Simulation summary

Calculations on a neutral Ni monovacancy (V_Ni) in Mg3NiO4 in Cmmm (32-atom supercell) with r2SCAN+rVV10 yield a net magnetic moment of the simulation cell (spin only) of 4 Bohr magnetons and a maximum spin magnetic moment on a single atom of 1.379 Bohr magnetons.
Calculations on PtPd4Cu4 in I4/mmm with r²SCAN yield a volume of 14 Å^3/atom.
With BEEF-vdW, we obtain for Rb2VCl3F in Immm (remark: not the ground state) a magnetic moment per atom of 0.4 Bohr magnetons per atom.
With PET-OMat-S (machine-learned potential), we obtain for the (010) surface plane of wurtzite-derived CdGeN2 (10.3-Å-thick slab) a γ_surf of 1.3 J m-2.
Calculations on HfSn2SiO8 in Immm with r2SCAN+D3(BJ) yield a hole conductivity effective mass (directional harmonic mean) of 1.635 m_0.
With GGA-PBEsol, we obtain for the (110) surface plane of TiCoNiCu in P4mm (4.2-Å-thick slab) a γ_surf of 2.0 J m-2.
Calculations on Ta substituting for Y (Ta_Y) in ThSi2-type YSi2 in I4_1/amd (x_Ta = 5.56%) with r2SCAN+SOC yield a density of states within about 0.4 eV of the Fermi energy of 0.423 states/eV per atom.
With r²SCAN, we obtain for Zr4PtGa in P4/mcc a density of states within about 0.4 eV of the Fermi energy of 1.129 states/eV per atom.